DFT results

Crystal & Space group & Functional & RMS displacement of Sn along one axis at 298 K (r2SCAN) [angstrom] \\
\hline
Sn$_{2}$CuCoSc$_{2}$ & P-4m2 & r2SCAN, harmonic & 0.0741 \\